With rev-vdW-DF2//r2SCAN+rVV10, we obtain for the reaction O-H* + Hf(NO3)4 → O-Hf(NO3)3* + HNO3 on amorphous MoO3 with 4.1 OH per nm² (a model of molybdenum's native oxide) (1.46 nm² cell) (remark: not checked against measurements; a structure isn't fully relaxed; one patch of a glass that a learned potential made) a reaction energy from the separated reactants to the separated products of -0.42 eV.